Calculations on adsorbed CH<sub>3</sub>NCH<sub>2</sub> on Mo(111) with RPBE//rev-vdW-DF2 (remark: the same calculation in rev-vdW-DF2 missed its lab check) yield an adsorption energy (negative values indicate binding) of -1.31 eV and a formation energy referenced to gas-phase CH<sub>4</sub>, NH<sub>3</sub> and H<sub>2</sub> of 2.01 eV. With r2SCAN+rVV10, we obtain for lone molybdenum atom on a free-standing one-layer 1T-ZrS<sub>2</sub> membrane with two S vacancies, one in each face and as near each other as possible (remark: not checked against measurements; may not be converged; the empty opening is metastable; a trap on the path costs more to leave; assumes that the spin changes freely) a barrier to cross the sheet from its landing position of 1.23 eV. Calculations on a Hf atom (bonded to 4 Cl, and to 2 N of the surface) of intact adsorbed HfCl4 on a-Si<sub>3</sub>N<sub>4</sub> with 4.3 NH<sub>2</sub>/nm² and 4.3 NH/nm² (adsorbed at an areal density of 0.86/nm²) with PBEsol ΔSCF on r2SCAN+rVV10 geometries (remark: not checked against measurements; one small patch, and a learned potential made the glass; the surface is metastable, as it has a lower form; less sure, as electrons probably drifted into a level that the hole pulls down; less sure for a transition metal in a compound) yield a ΔBE(Hf 4f7/2) vs. gas-phase HfCl<sub>4</sub> (reference Hf bonded to 4 Cl) of -3.10 eV. Calculations on the aqueous cleavage of the Si-N bond of SiH3-NHSiH3 (a cluster model of hydrogen-rich nitride or polysilazane) by acid hydrolysis with H3O⁺ (3 further explicit waters, etchant at 1 mol/L, an alternative to the lowest path found, associative path) with DLPNO-CCSD(T)/CBS//B3LYP-D4 plus ωB97M-V/SMD solvation (remark: this method missed its lab check; rough, as a constrained structure stands in for a saddle; ωB97M-V's Si-N barriers are far below those from measured etch rates) yield a ΔG‡ at 25 °C (maximum rise in G from the reactants or any prior minimum) of 36.1 kJ mol⁻¹. Calculations on the reaction B-O + HCl → B-Cl + H-O of one molecule with one B-O bond in Si<sub>28</sub>B<sub>6</sub>P<sub>4</sub>O<sub>75</sub> glass (a borophosphosilicate with Si, B and P in the atomic proportions 14:3:2) (at one 1.35 Å bond picked as typical, with the attacked B bonded to 3 O, and the leaving O to 1 B and 1 Si at an angle of 142° to the bond, before the molecule comes) with r2SCAN+rVV10 (remark: the glass is a bond-switching model) yield a net atomic charge on the attacked B (Bader) of 2.43 e and a Bader charge on the leaving O atom of -1.62 e. Calculations on the reaction COOH* → CO2* + H* on Si-terminated IrSi(011) (axes b < a < c) with harmonic transition-state theory on r2SCAN+rVV10//rev-vdW-DF2 (remark: the same calculation in rev-vdW-DF2 missed its lab check on barriers) yield a log₁₀ of the forward rate constant k<sub>f</sub> (s⁻¹) at 200 °C of 8.2, a log₁₀ of the forward rate constant k<sub>f</sub> (s⁻¹) at 300 °C of 9.0, a log₁₀ of the forward rate constant k<sub>f</sub> (s⁻¹) at 400 °C of 9.6 and a log10 of the reverse reaction rate per site in s⁻¹ at unit coverages and 300 °C of 6.0. With GGA-PBEsol, we obtain for Au_3 on θ-TaN(0001) terminated by 1 ML NH at the next N sites (most stable 3D or vertical isomer) (remark: an idealized termination) a smallest Au-Au separation within the cluster of 2.56 angstrom, a shortest interatomic distance to N in the surface of 2.10 angstrom, a sum of the Bader charges of the cluster atoms of -0.19 e, a net Hirshfeld spin moment of the cluster of 0.0 μB and an adhesion energy of the cluster to the support, without cluster relaxation energy (positive = attractive) of 1.79 eV. Calculations on the H-transfer step from adsorbed CH<sub>3</sub>CCH<sub>3</sub> to the W(110) surface, CH<sub>3</sub>CCH<sub>3</sub>* → CH<sub>3</sub>CCH<sub>2</sub>* + H* with RPBE//rev-vdW-DF2 yield an activation energy from the adsorbed reactant of 0.03 eV. With DFT-LDA, we obtain for rutile TiO<sub>2</sub> with 1 Ti replaced by Al and 1 interstitial hydrogen in a supercell of 8 formula units ((110) layer lattice-matched by strain to RuO<sub>2</sub>, lowest in energy of the arrangements tried, space group P1, parent rutile cell axes with a ≤ b, single domain under constant strain at 0 K) (remark: the same calculation in r2SCAN+rVV10 missed its lab check; the cell is polar, so this may be a frozen ferroelectric's response; undoped rutile TiO2 comes out much too soft) a smallest principal value of the zero-frequency dielectric tensor of 56.9, a middle principal value of the diagonalised static permittivity tensor of 117 and a maximum static dielectric eigenvalue ε<sub>max</sub> of 187. Calculations on the reaction Hf(NH2)I* → Hf(NH)I* + H* on Hf/N-terminated HfN(100) with harmonic transition-state theory on optB88-vdW//rev-vdW-DF2 (remark: the same calculation in rev-vdW-DF2 missed its lab check on barriers; the program warned about an electronic state; the barrier may be too low, as DFT didn't follow the whole path) yield a log₁₀ of the forward rate constant k<sub>f</sub> (s⁻¹) at 200 °C of 5.8, a log₁₀ of the forward rate constant k<sub>f</sub> (s⁻¹) at 300 °C of 7.1, a log₁₀ of the forward rate constant k<sub>f</sub> (s⁻¹) at 400 °C of 8.0 and a log10 of the reverse reaction rate per site in s⁻¹ at unit coverages and 300 °C of 1.5. With RPBE//r2SCAN+rVV10, we obtain for the reaction O-H* + O-Zr(NMe2)3* → (O)2Zr(NMe2)2* + HNMe2 (later ligand exchange; following O-H* + Zr(NMe2)4 → O-Zr(NMe2)3* + HNMe2; the grafted Zr is bonded to one O and one OH of the surface) on amorphous InGaZnO<sub>4</sub> with 6.9 OH groups per square nanometer (cell cross-section 1.16 nm² parallel to the surface) (remark: r2SCAN+rVV10 missed its lab check on barriers; a lower path may exist; may be largely strain; one patch of a glass that a learned potential made; other bonds change too; the saddle may be that of another motion) a reverse barrier from the adsorbed products of 0.94 eV and an E<sub>a</sub>,overall incl. desorption (largest energy increase from any state to a later one) of 0.12 eV. Calculations on a Cl atom (bonded to Al; one of 2 alike) of gaseous dichloro(methyl)aluminium (AlMeCl2) (isolated molecule) with r2SCAN ΔSCF on r2SCAN+rVV10 geometries (remark: its lab check passed, but lacked some of these elements) yield a Cl 2p3/2 XPS binding energy on the vacuum scale with single-line experimental calibration of 205.89 eV, a Cl 2p3/2 core-electron binding energy shift (ΔCEBE) relative to Cl bound to H in an isolated HCl molecule of -1.50 eV, a ΔBE_initial(Cl 2p3/2) vs. Cl bonded to H in HCl(g) of -0.50 eV and a final-state effect on the Cl 2p3/2 core-electron binding energy shift from Cl bonded to H in gaseous HCl of -1.00 eV. Calculations on the reaction [C5H4N]* + Ru(dmbd)(CO)3 → [C5H4N]Ru(dmbd)(CO)2* + CO (Ru(dmbd)(CO)3 = tricarbonyl(2,3-dimethylbutadiene)ruthenium) at a full inhibitor layer of pyridine (bound by pyridine → C5H4N* + ½ H2; 4.5 per nm²) on bare TiN(100) (1.78 nm² cell, gas at 10 Pa) with transition-state theory on r2SCAN+rVV10 (remark: not checked against measurements; a structure isn't fully relaxed; from a constrained structure, not a true saddle; its electronic state is in doubt; the final products' energy is unknown; with estimated vibrations) yield a log10 of the net rate per site in s⁻¹ at 150 °C, ignoring competing reactions of -70.4, a log10 of the net rate per site in s⁻¹ at 250 °C, ignoring competing reactions of -57.6 and a log10 of the net rate per site in s⁻¹ at 350 °C, ignoring competing reactions of -48.9. With r2SCAN + T-matrix and Boltzmann transport, we obtain for magnesium incorporated on the indium sublattice (MgIn) in wurtzite InN (space group P6<sub>3</sub>mc) (defects of charge -1 at 1×10²⁰ cm⁻³, 300 K, single-mode relaxation time approximation, no scattering by free electrons or holes) (remark: this method missed its lab check on dopants that give free carriers; the defect's scattering is probably a little low) a phonon frequency f_50 at 50% of the accumulated κ<sub>ph</sub> of 1.7 THz and a phonon MFP at 50% thermal conductivity accumulation of 370 nm. Calculations on the gas-phase dissociation TiCl4(SMe2)⁺ (in loosely held pieces) → TiCl4 + Me2S⁺ with ωB97M-V//ωB97X-D3(BJ) (remark: not checked against measurements) yield a dissociation energy at 0 K of 0.35 eV. Calculations on an O atom (neighbours In at 2.06 Å (which has 5 O), In at 2.17 Å (5 O), In at 2.23 Å (5 O), In at 2.45 Å (6 O)) in non-crystalline In<sub>2</sub>O<sub>3</sub> (undefected host, quenched structure no. 2) with r2SCAN ΔSCF (remark: not checked against measurements; a learned potential made the glass) yield an O 1s core-level binding energy shift relative to the O average in the defect-free film of 0.20 eV. Calculations on phosphorus at an interstitial site (P<sub>i</sub>) in rutile MgF<sub>2</sub> (at the chemical-potential limit giving the lowest formation energy, Δμ(P) = 0 eV (elemental reference)) with r2SCAN with HSE06 band edges (remark: a lower state may be missing; an unsure finite-size correction; not checked against measurements) yield a formation energy in the +5 charge state with the Fermi level at the valence band maximum of -11.38 eV, a formation energy in the +3 charge state with the Fermi level at the valence band maximum of -6.62 eV, a formation energy in the +2 charge state with the Fermi level at the valence band maximum of -2.97 eV and a formation energy in the -3 charge state with the Fermi level at the valence band maximum of 30.29 eV. Calculations on the reaction Si-O + H2 → Si-H + H-O of one molecule with one Si-O bond in H-free amorphous silicon oxycarbide with 9 at.% C (Si<sub>42</sub>C<sub>10</sub>O<sub>64</sub> model) (for one representative 1.61 Å Si–O bond, attacked Si coordinated by 4 O, leaving O by 2 Si, Si–O–Si angle 129°) with r2SCAN+rVV10 (remark: not checked against measurements; the glass is a bond-switching model) yield a ΔE(free molecule + empty glass → pre-reaction complex) of 0.30 eV. With transition-state theory on rev-vdW-DF2//r2SCAN+rVV10, we obtain for Si2H6 adsorbed on buckled-dimer p(2×2) phase of the clean Si<sub>0.5</sub>Ge<sub>0.5</sub> (100) face (cell footprint 1.22 nm²) (remark: not checked against measurements; one random arrangement of the alloy) an activation energy for molecular desorption from the Arrhenius equation at 250 °C of 0.44 eV, a log10 of the molecular desorption rate constant in s⁻¹ at 150 °C of 10.6, a log10 of the molecular desorption rate constant in s⁻¹ at 250 °C of 11.6, a log10 of the molecular desorption rate constant in s⁻¹ at 350 °C of 12.3 and a log10 of the molecular desorption rate constant in s⁻¹ at 450 °C of 12.7. Calculations on the gas-phase reaction BeH2 → BeH + H with CCSD(T)//PBE0-D3(BJ) (remark: not checked against measurements) yield a bond dissociation enthalpy at 298 K of 393.0 kJ mol⁻¹. With r2SCAN meta-GGA, we obtain for antisite nitrogen on the aluminum sublattice (NAl) in wurtzite AlN (space group P6<sub>3</sub>mc) (total magnetic moment 1 μB for q = +1 and 0 μB for q = 0) (remark: the carrier changes its orbital on the way; one vibration describes it poorly; from an extrapolated curve; such barriers missed their lab check, and real ones can be far lower) a hole capture barrier E<sub>b</sub> (classical, CCD, initial charge state q = 0) of 0.00 eV. With LC-ωPBE-D3(BJ)/SMD//B3LYP-D4, we obtain for aqueous Si-N bond scission in Si(OH)<sub>3</sub>-NHSiH<sub>3</sub> (a cluster representing silicon nitride) by HF in the presence of H<sub>3</sub>O⁺ (microsolvated by 3 additional H2O, c(preassociated etchant) = 1 mol/L, associative path) (remark: this method missed its lab check; the change with temperature is unreliable; ωB97M-V's Si-N barriers are far below those from measured etch rates) a log10 k (Eyring, per bond, k in s⁻¹, 80 °C, 1 M preassociated etchant) of 6.5. With ωB97M(2)//PBE0-D3(BJ), we obtain for the gas-phase reaction Ge(Me-amd)2 + H2O → Ge(OH)(Me-amd) + HMe-amd (Me-amd: N,N'-dimethylacetamidinato) (remark: not checked against measurements) a ΔH(298 K) of reaction of -14.2 kJ mol⁻¹. Calculations on a vacuum-separated Hf<sub>0.5</sub>Zr<sub>0.5</sub>O<sub>2</sub> (112) slab containing 8 cation planes and constructed from the tetragonal structure (space group P42/nmc) (indexed using lattice parameters 3.6, 3.6 and 5.2 Å, alternating planes of hafnium and zirconium, uptake of 3 HCl per 37 Å² cell on each face) with r2SCAN on r2SCAN+rVV10 geometries (remark: not checked against measurements; it may have no barrier to the lower form; rough, as the bare film leaves this phase; only metastable) yield a total-energy change on adsorption per HCl added to the pristine slab (negative if stabilizing) of -1.314 eV. Calculations on the recoil ejection of Si from the surface of bare α-quartz SiO2(0001), closed by siloxane bridges (kick along the outward normal to the Si atom, which has 4 Si-O bonds to the surface and lies 0.63 Å below the highest atom, 1.44 nm² cell at 0 K, one trajectory after a recoil of 26.31 eV) with r2SCAN molecular dynamics yield a Si restoring force (t = 37.79 fs) of 3.06 eV/Å, a Si restoring force (t = 48.19 fs) of 1.92 eV/Å, a Si restoring force (t = 58.22 fs) of 1.43 eV/Å, a Si restoring force (t = 71.94 fs) of 0.60 eV/Å and a Si restoring force (t = 84.36 fs) of 0.35 eV/Å. Calculations on the O<sub>2</sub> interstitial in amorphous Ga-Zn oxide with a cation ratio of Ga:Zn = 1:1 (site bordering a void, geometry at charge 0: spin-triplet O<sub>2</sub>, both O atoms without metal bonds) with HSE06 hybrid DFT (remark: a learned potential made the glass; not checked against measurements, and a related check on crystals missed; one site in one model) yield an effective Hubbard correlation energy U of the defect of 0.17 eV. With ωB97X-D3(BJ), we obtain for gaseous SO3 (name: sulfur trioxide) a zero-point vibrational energy of 0.349 eV. With r2SCAN + a Boltzmann size-effect model, we obtain for C40 VSi<sub>2</sub> ((11-20) single crystal, in-plane transport perpendicular to [0001], fully diffuse surface scattering (p = 0)) (remark: not checked against measurements; its bulk resistivity comes from a calculation that missed its lab check) a line resistivity at 295 K (5 nm CD, aspect ratio 1) of 103 μΩ cm, a line resistivity at 295 K (10 nm CD, aspect ratio 1) of 85.9 μΩ cm and a line resistivity at 295 K (20 nm CD, aspect ratio 1) of 77.5 μΩ cm. Calculations on gaseous Cu(NMe2) (name: (dimethylamido)copper) with ωB97M-V without VV10//ωB97X-D3(BJ) yield a permanent electric dipole moment of 2.99 D. Calculations on hcp Ru (crystal structure from r2SCAN) with r2SCAN+SOC + Boltzmann transport with a constant mean free path (remark: the same calculation in r2SCAN missed its lab check) yield an ordinary Hall coefficient for B ∥ a and ω<sub>cτ</sub> ≪ 1 at 295 K (R<sub>H</sub> < 0 for electrons) of 0.350 ×10⁻¹⁰ m³/C, a low-field ordinary Hall coefficient R<sub>H</sub> at 295 K for B ∥ c of 0.056 ×10⁻¹⁰ m³/C and a directionally averaged low-field Hall coefficient R<sub>0</sub> at T = 295 K of 0.252 ×10⁻¹⁰ m³/C. Calculations on a Ga atom (bonded to 4 O; 2.73 Å from the defect) at interstitial H (charge +1; as a hydroxyl; nearest metals Zn at 2.3 Å, Ga at 2.4 Å, Ga at 2.7 Å, Zn at 2.8 Å and Zn at 3.2 Å) in amorphous InGaZnO_x (In/Ga/Zn molar ratio 1/1/4) with HSE06 on r2SCAN geometries (remark: such values missed their lab check; a learned potential made the glass; includes a lasting rearrangement of the glass) yield a nuclear quadrupole coupling constant C_Q of ⁷¹Ga of 33.8 MHz. Calculations on Al on Zn's site next to Sn on Zn's site in wurtzite ZnO (space group P63mc) (charge +1, atom: O with 1 Al at 1.76 Å, 2 Zn at 2.00 Å and 1 Sn at 2.39 Å, 1.8 Å from the defect) with r2SCAN ΔSCF (remark: such values missed their lab check) yield a binding-energy shift of the O 1s photoemission peak from its position in the defect-free material of 0.11 eV, an initial-state term of ΔE<sub>B</sub>(O 1s) (defective minus perfect crystal) of 0.22 eV and a final-state term of the O 1s CLS (referenced to the defect-free bulk) of -0.11 eV.